r2SCAN gives an O atom (bonded to 1 In, 1 Ga and 2 Zn; 2.84 Å from the defect) at an O vacancy holding two H (charge 0; as two H on metals; the missing O was bonded to 1 In, 1 Ga and 2 Zn; nearest metals Ga at 1.9 Å, Zn at 2.1 Å, Zn at 3.1 Å, In at 3.3 Å and In at 3.4 Å) in amorphous InGaZnO4 (cooled at 270 K/ps) (remark: not checked against measurements; a learned potential made the glass; includes a lasting rearrangement of the glass; with the core hole its sign may differ) an O 1s binding energy shift in the initial-state approximation, relative to the O mean in the pristine film of 0.31 eV and a defect-induced initial-state shift in the O 1s binding energy of the same atom of -0.05 eV.